MnCoIO6 (#163) by r2SCAN+U → m* of holes parallel to the (001) plane 13 m0, effective hole mass along the crystallographic c axis 23 m0
CaTe2O5 (#60) by r²SCAN → effective hole mass along the crystallographic c axis 0.47 m0, hole eff. mass (a direction) 2.3 m0, hole effective mass along [010] 3.0 m0
Sm3AgSiS7 (P63) by r²SCAN → m* of holes parallel to the (001) plane 0.95 m0, effective hole mass along the crystallographic c axis 3.8 m0
C12H24B2F8Na5NdO21 (#155) by r2SCAN+rVV10 → m* of holes parallel to the (001) plane 22 m0
ScKGeS4 (#11) by r2SCAN+rVV10 → hole effective mass along [010] 0.43 m0, effective mass of holes in the [101] direction 15 m0, hole mass along an axis tilted 19° from [10−1] 26 m0
C4H5F2NO2 (P21/c) by r2SCAN+rVV10 → hole effective mass along [010] 4.3 m0, effective hole mass along the crystallographic c axis 31 m0
BiLa3S6 (#36) by r2SCAN+rVV10 → effective hole mass along the crystallographic c axis 2.3 m0, hole effective mass along [010] 3.4 m0, hole eff. mass (a direction) 5.4 m0
Sr4Bi4Mn2Nb4O23 (C2/m) by r2SCAN+U → effective mass of holes in the [101] direction 1.3 m0, effective mass of holes in the [10−1] direction 2.9 m0
Sn3MnKO8 (#8) by r2SCAN+U → hole effective mass along [010] 0.62 m0
C8H8N6O3 (#2) by r2SCAN+rVV10 → hole mass along an axis tilted 18° from [01−1] 2.9 m0, hole mass along an axis tilted 17° from [011] 4.5 m0, m_h* (9° from a*) 9.2 m0
Na2S3 (#15) by r²SCAN → m_h at 13° to the (001) plane normal 0.63 m0, hole effective mass along [010] 1.8 m0, m_h* (13° from a) 6.0 m0
Ca3HgCl8 (R-3m) by r2SCAN+rVV10 → m* of holes parallel to the (001) plane 2.8 m0, effective hole mass along the crystallographic c axis 1.7 m0
Rh2BaO4 (#59) by r²SCAN → hole effective mass along [010] 6.2 m0, hole eff. mass (a direction) 6.7 m0, effective hole mass along the crystallographic c axis 10 m0
BeCsBr3 (#12) by r2SCAN+rVV10 → hole mass along an axis tilted 13° from [10−1] 3.1 m0, hole effective mass along [010] 4.2 m0, hole mass along an axis tilted 24° from [101] 6.8 m0
MgSrRaP2 (#36) by r2SCAN+rVV10 → effective hole mass along the crystallographic c axis 0.39 m0, hole eff. mass (a direction) 0.96 m0, hole effective mass along [010] 1.3 m0
RhMg2NaH8 (#164) by r²SCAN → m* of holes parallel to the (001) plane 1.8 m0, effective hole mass along the crystallographic c axis 2.2 m0
Ga3Ca3SbSi2O14 (#150) by r²SCAN → m* of holes parallel to the (001) plane 12 m0, effective hole mass along the crystallographic c axis 7.2 m0
C11H8N3NiS4 (#2) by r2SCAN+rVV10 → m_h at 13° to the (001) plane normal 7.7 m0, m_h* (15° from a) 26 m0
melilite-type MgBa2Si2O7 by r²SCAN → m* of holes parallel to the (001) plane 17 m0, effective hole mass along the crystallographic c axis 4.4 m0
In3FrBr8 (#164) by r2SCAN+rVV10 → m* of holes parallel to the (001) plane 2.8 m0, effective hole mass along the crystallographic c axis 12 m0
C10S2Cl6 (Pc) by r2SCAN+rVV10 → effective hole mass along the crystallographic c axis 8.3 m0, hole effective mass along [010] 19 m0, hole effective mass perpendicular to the bc plane 40 m0
GaScLi2Br6 (#146) by r2SCAN+rVV10 → m* of holes parallel to the (001) plane 2.5 m0, effective hole mass along the crystallographic c axis 7.0 m0
La7Br12Cl (#148) by r2SCAN+rVV10 → m* of holes parallel to the (001) plane 41 m0, effective hole mass along the crystallographic c axis 0.13 m0
C14H8ClCuN5O4 (#9) by r2SCAN+rVV10 → effective hole mass along the crystallographic c axis 10 m0
KZnP (P63/mmc) by r²SCAN → m* of holes parallel to the (001) plane 0.31 m0, effective hole mass along the crystallographic c axis 7.2 m0
TiCr5La5BaO18 (#143) by r2SCAN+U → m* of holes parallel to the (001) plane 6.9 m0
CuClF10 (#14) by r2SCAN+rVV10 → m_h* (2° from a*) 17 m0
ZrCrAgS4 (#74) by r²SCAN → hole eff. mass (a direction) 0.91 m0, effective hole mass along the crystallographic c axis 1.0 m0, hole effective mass along [010] 1.1 m0
MgSrH4 (#36) by r²SCAN → hole eff. mass (a direction) 0.86 m0, hole effective mass along [010] 0.90 m0, effective hole mass along the crystallographic c axis 0.96 m0
C7H7N3O2 (#7) by r2SCAN+rVV10 → m* of holes at 15° from the c-axis 6.1 m0, m_h* (15° from a*) 11 m0
SnMg2Rb3F9 (#164) by r²SCAN → m* of holes parallel to the (001) plane 3.4 m0
C6H5K2NaO7 (#2) by r2SCAN+rVV10 → m_h* (19° from a) 3.5 m0, hole mass along an axis tilted 6° from [10−1] 9.0 m0